Calculated properties

diamond cubic Si, Rh$_{Si}$, net spin 0 μB at charge +1 and 1 μB at charge 0 | HISS (remark: from an extrapolated curve; such barriers missed their lab check, and real ones can be far lower) | ΔE$_{b}$ for electron capture, q = +1 (classical, from potential energy curves along the configuration coordinate) 0.43 eV
monoclinic HfO$_{2}$ in #14, Au$_{Hf}$, net spin 1 μB at charge 0 and 0 μB at charge -1 | DD-r2SCAN (remark: one charge is never the lowest (negative U); such barriers missed their lab check, and real ones can be far lower) | ΔE$_{b}$ for electron capture, q = 0 (classical, from potential energy curves along the configuration coordinate) 2.15 eV | electron capture barrier from Marcus theory (initial charge state 0) 2.25 eV
beta-Si$_{3}$N$_{4}$ in #176, Ir$_{Si}$, net spin 1 μB at charge 0 and 2 μB at charge -1 | HSE06 (remark: the spin is unsure; from an extrapolated curve; such barriers missed their lab check, and real ones can be far lower) | hole capture barrier E$_{b}$ (classical, CCD, initial charge state q = -1) 1.34 eV
α-quartz SiO$_{2}$ in #154, Cu$_{i}$, net spin 0 μB at charge +1 and 1 μB at charge 0 | r2SCAN (remark: one charge is never the lowest (negative U); one vibration describes it poorly; such barriers missed their lab check, and real ones can be far lower) | hole capture barrier E$_{b}$ (classical, CCD, initial charge state q = 0) 1.59 eV
4H-SiC in P63mc, B on C's site, on the quasi-cubic site of C, net spin 1 μB at charge 0 and 0 μB at charge -1 | HISS (remark: from an extrapolated curve; such barriers missed their lab check, and real ones can be far lower) | hole capture barrier E$_{b}$ (classical, CCD, initial charge state q = -1) 0.10 eV
InGaZnO$_{4}$ in #10, Se$_{O}$, with its cations ordered, on the O site with 1 Ga + 3 In neighbours at a mean 2.15 Å, net spin 0 μB at charge +6 and 1 μB at charge +5, in a metastable form at charge +6 | r2SCAN (remark: it has rearranged away from the named sites; the same atoms are lower as another defect; one charge is never the lowest (negative U); an unsure charge correction; one vibration describes it poorly; one charge would lose its carrier to a band; such barriers missed their lab check, and real ones can be far lower) | hole capture barrier E$_{b}$ (classical, CCD, initial charge state q = +5) 0.95 eV
α-GaN, Ta$_{Ga}$, net spin 0 μB at charge +2 and 1 μB at charge +1 | HISS (remark: from an extrapolated curve; such barriers missed their lab check, and real ones can be far lower) | ΔE$_{b}$ for electron capture, q = +2 (classical, from potential energy curves along the configuration coordinate) 0.00 eV
alpha-Al$_{2}$O$_{3}$, C$_{i}$, net spin 0 μB at charge +4 and 1 μB at charge +3, in a metastable form at charge +4 | DD-r2SCAN (remark: the same atoms are lower as another defect; an unsure charge correction; such barriers missed their lab check, and real ones can be far lower) | hole capture barrier E$_{b}$ (classical, CCD, initial charge state q = +3) 0.05 eV | Marcus barrier for hole capture in charge state +3 0.02 eV
monoclinic Ga$_{2}$O$_{3}$, (Vac$_{O}$–Vac$_{O}$) defect complex, on the O site with 3 Ga neighbours at a mean 1.87 Å and the O site with 3 Ga neighbours at a mean 1.87 Å, net spin 1 μB at charge +1 and 0 μB at charge 0, in a metastable form at charge +1 | HISS (remark: one charge is never the lowest (negative U); such barriers missed their lab check, and real ones can be far lower) | ΔE$_{b}$ for electron capture, q = +1 (classical, from potential energy curves along the configuration coordinate) 0.24 eV | electron capture barrier from Marcus theory (initial charge state +1) 0.27 eV